Q: What does RPBE give for Ag diffusion along the coincidence interface of Cu(111) with Al-terminated α-Al2O3(0001) (matched at 13:4 surface cells, rotated by 13.9°, Al2O3 strained by -4.2% and -4.2%) (remark: the same calculation in r2SCAN missed its lab check; an idealized interface; metastable, as the host can rebuild around the defect; the cell's two interfaces act on each other across the thin layer)?
A: The silver interstitial or interstitialcy migration barrier in the [-101] direction is 0.85 eV and the silver interstitial or interstitialcy migration barrier in the [1-21] direction is 0.85 eV.